DFT results

Formula	Space group	System	Method	Remark	Result
Ir	Fm-3m	free-standing 2.22 nm thick (111) film, 10 atomic layers, 300 K, current along [1-21]	PBEsol + non-self-consistent spin-orbit coupling on rescaled r2SCAN geometries	not checked against measurements	width-normalized ballistic conductance at ΔE_F = -0.2 eV 46.9 G₀/nm; width-normalized ballistic conductance at ΔE_F = -0.1 eV 46.6 G₀/nm; width-normalized ballistic conductance at ΔE_F = +0.1 eV 45.6 G₀/nm; width-normalized ballistic conductance at ΔE_F = +0.2 eV 44.8 G₀/nm
copper	No. 225	freestanding 0.88-nm-thick (110)-oriented thin film, 7 atomic layers, 300 K, current along [1-10]	PBEsol on rescaled r2SCAN geometries	not checked against measurements	width-normalized ballistic conductance at ΔE_F = -0.2 eV 13.6 G₀/nm; width-normalized ballistic conductance at ΔE_F = -0.1 eV 13.0 G₀/nm; width-normalized ballistic conductance at ΔE_F = +0.1 eV 13.9 G₀/nm; width-normalized ballistic conductance at ΔE_F = +0.2 eV 14.0 G₀/nm
platinum silicide	No. 62	freestanding 0.9-nm-thick (010)-oriented thin film, 5 atomic layers, 300 K, current along [100]	r²SCAN	not checked against measurements	width-normalized ballistic conductance at ΔE_F = -0.2 eV 5.00 G₀/nm; width-normalized ballistic conductance at ΔE_F = -0.1 eV 4.91 G₀/nm; width-normalized ballistic conductance at ΔE_F = +0.1 eV 4.41 G₀/nm; width-normalized ballistic conductance at ΔE_F = +0.2 eV 4.73 G₀/nm
cobalt disilicide	No. 225	freestanding 0.75-nm-thick (110)-oriented thin film, 4 atomic layers, with 5 F atoms/nm² adsorbed in an ordered layer on the top face, 300 K, current along [001]	PBEsol on rescaled r2SCAN geometries	not checked against measurements	width-normalized ballistic conductance at ΔE_F = -0.2 eV 3.68 G₀/nm; width-normalized ballistic conductance at ΔE_F = -0.1 eV 3.43 G₀/nm; width-normalized ballistic conductance at ΔE_F = +0.1 eV 3.34 G₀/nm; width-normalized ballistic conductance at ΔE_F = +0.2 eV 3.08 G₀/nm
rhodium aluminide	No. 221	freestanding 1.8-nm-thick (111)-oriented thin film, 21 atomic layers, both faces Al-terminated, 300 K, current along [1-21]	RPBE on rescaled r2SCAN geometries	not checked against measurements	width-normalized ballistic conductance at ΔE_F = -0.2 eV 9.71 G₀/nm; width-normalized ballistic conductance at ΔE_F = -0.1 eV 10.5 G₀/nm; width-normalized ballistic conductance at ΔE_F = +0.1 eV 10.2 G₀/nm; width-normalized ballistic conductance at ΔE_F = +0.2 eV 9.08 G₀/nm
NiSi	Pnma	free-standing 1.79 nm thick (100) film, 28 atomic layers, both faces Si-terminated and cut 0.87 Å above the next Ni layer, 300 K, current along [010]	r²SCAN	not checked against measurements	width-normalized ballistic conductance at ΔE_F = -0.2 eV 12.7 G₀/nm; width-normalized ballistic conductance at ΔE_F = -0.1 eV 12.9 G₀/nm; width-normalized ballistic conductance at ΔE_F = +0.1 eV 11.7 G₀/nm; width-normalized ballistic conductance at ΔE_F = +0.2 eV 10.6 G₀/nm
molybdenum phosphide	No. 187	freestanding 0.8-nm-thick (0001)-oriented thin film, 5 atomic layers, both faces Mo-terminated, with 5.5 Cl atoms/nm² adsorbed in an ordered layer on the top face, 300 K, current along [11-20]	r²SCAN	not checked against measurements; the adsorbed atoms are so close that they probably repel and overlap	ballistic conductance per unit width G/W 6.58 G₀/nm; ballistic conductance per unit area 0.641 ×10¹⁵ S/m²; ballistic conductance per unit area normalised by its bulk value 1.07; fraction of bulk conductivity at the same constant scattering time 0.416
molybdenum disilicide	No. 139	freestanding 0.78-nm-thick (001)-oriented thin film, 6 atomic layers, both faces Si-terminated and cut 1.29 Å above the next Mo layer, with 9.7 F atoms/nm² adsorbed in an ordered layer on the top face, 300 K, current along [010]	r²SCAN	not checked against measurements	ballistic conductance per unit width G/W 5.07 G₀/nm; ballistic conductance per unit area 0.502 ×10¹⁵ S/m²; ballistic conductance per unit area normalised by its bulk value 4.64; fraction of bulk conductivity at the same constant scattering time 3.32
molybdenum	No. 229	freestanding 0.63-nm-thick (100)-oriented thin film, 4 atomic layers, with 10.1 N atoms/nm² adsorbed in an ordered layer on the top face, 300 K, current along [001]	PBEsol on rescaled r2SCAN geometries	not checked against measurements; functionals differ widely on its moments	ballistic conductance per unit width G/W 11.2 G₀/nm; ballistic conductance per unit area 1.38 ×10¹⁵ S/m²; ballistic conductance per unit area normalised by its bulk value 1.05; fraction of bulk conductivity at the same constant scattering time 0.524; ratio of majority-spin to total ballistic conductance 54 %; ballistic conductance normalized to the clean-film value in the same crystallographic direction 0.996
CoSi	P213	free-standing 1.1 nm thick (100) film, 20 atomic layers, both faces Co/Si-terminated and cut 0.87 Å above the next Co/Si layer, with 5.2 F atoms/nm² adsorbed in an ordered layer on the top face, 300 K, current along the less conductive in-plane <100> axis	RPBE on rescaled r2SCAN geometries	not checked against measurements; functionals differ widely on its moments	width-normalized ballistic conductance at ΔE_F = -0.2 eV 3.70 G₀/nm; width-normalized ballistic conductance at ΔE_F = -0.1 eV 3.59 G₀/nm; width-normalized ballistic conductance at ΔE_F = +0.1 eV 3.41 G₀/nm; width-normalized ballistic conductance at ΔE_F = +0.2 eV 3.16 G₀/nm
ruthenium	No. 194	freestanding 0.7-nm-thick (10-10)-oriented thin film, 6 atomic layers, both faces Ru-terminated and cut 0.78 Å above the next layer, 300 K, current along [0001]	PBEsol + non-self-consistent spin-orbit coupling on rescaled r2SCAN geometries	not checked against measurements; functionals differ widely on its moments	width-normalized ballistic conductance at ΔE_F = -0.2 eV 11.5 G₀/nm; width-normalized ballistic conductance at ΔE_F = -0.1 eV 11.3 G₀/nm; width-normalized ballistic conductance at ΔE_F = +0.1 eV 10.0 G₀/nm; width-normalized ballistic conductance at ΔE_F = +0.2 eV 9.26 G₀/nm
rhodium	No. 225	freestanding 1.32-nm-thick (111)-oriented thin film, 6 atomic layers, 300 K, current along [1-21]	RPBE on rescaled r2SCAN geometries	not checked against measurements; functionals differ widely on its moments	ballistic conductance per unit width G/W 30.9 G₀/nm; ballistic conductance per unit area 1.79 ×10¹⁵ S/m²; ballistic conductance per unit area normalised by its bulk value 0.795; fraction of bulk conductivity at the same constant scattering time 0.631
RuAl	Pm-3m	free-standing 1.48 nm thick (110) film, 7 atomic layers, 300 K, current along [001]	PBEsol on rescaled r2SCAN geometries	not checked against measurements; functionals differ widely on its moments	width-normalized ballistic conductance at ΔE_F = -0.2 eV 23.8 G₀/nm; width-normalized ballistic conductance at ΔE_F = -0.1 eV 22.6 G₀/nm; width-normalized ballistic conductance at ΔE_F = +0.1 eV 21.2 G₀/nm; width-normalized ballistic conductance at ΔE_F = +0.2 eV 19.8 G₀/nm
nickel monoaluminide	No. 221	freestanding 0.61-nm-thick (110)-oriented thin film, 3 atomic layers, with 8.6 N atoms/nm² adsorbed in an ordered layer on the top face, 300 K, current along [001]	r²SCAN	not checked against measurements; the adsorbed layer is unstable against desorbing as molecules	ballistic conductance per unit width G/W 5.30 G₀/nm; ballistic conductance per unit area 0.677 ×10¹⁵ S/m²; ballistic conductance per unit area normalised by its bulk value 0.685; fraction of bulk conductivity at the same constant scattering time 0.383; ballistic conductance normalized to the clean-film value in the same crystallographic direction 0.570
nickel disilicide	No. 225	freestanding 0.31-nm-thick (111)-oriented thin film, 3 atomic layers, both faces Si-terminated and cut 0.78 Å above the next Ni layer, 300 K, current along [1-21]	PBEsol on rescaled r2SCAN geometries	not checked against measurements	width-normalized ballistic conductance at ΔE_F = -0.2 eV 2.91 G₀/nm; width-normalized ballistic conductance at ΔE_F = -0.1 eV 3.62 G₀/nm; width-normalized ballistic conductance at ΔE_F = +0.1 eV 4.36 G₀/nm; width-normalized ballistic conductance at ΔE_F = +0.2 eV 4.51 G₀/nm
tantalum arsenide	No. 109	freestanding 0.45-nm-thick (112)-oriented thin film, 4 atomic layers, unlike faces with the top one Ta-terminated, 300 K, current along [11-1]	r²SCAN	not checked against measurements	width-normalized ballistic conductance at ΔE_F = -0.2 eV 2.65 G₀/nm; width-normalized ballistic conductance at ΔE_F = -0.1 eV 0.571 G₀/nm; width-normalized ballistic conductance at ΔE_F = +0.1 eV 0.572 G₀/nm; width-normalized ballistic conductance at ΔE_F = +0.2 eV 2.07 G₀/nm